With r2SCAN meta-GGA, we obtain for N at an interstitial site in Ca5Ga2 (C2/c, monoclinic) (remark: in a cell of 14 atoms) a binding energy of a single interstitial N atom of 2.11 eV and a ΔV_rel(N_i) of -14.2 Å³.